According to B3LYP-D4/C-PCM, the first intermediate in the aqueous cleavage of the Sn-O bond of Sn(OH)-OSnOH (a cluster model of SnO) by HF2⁻ (3 further explicit waters, etchant at 1 mol/L, a path on which the metal first binds the new group; at this point: with the bond whole and a new group other than water on the metal) has a length of the Sn–O bond to the leaving group of 2.165 angstrom, a tin–fluorine distance in the new bond of 2.106 angstrom and an angle subtended at the central atom by the added group and the leaving group of 88 °.